First-principles data

r2SCAN run on Ho₃Pt₂ in R3̄, face: (0 0 1), rich: Ho finished: minimum surface energy over (001) terminations at the highest allowed holmium chemical potential = 1.03 J/m²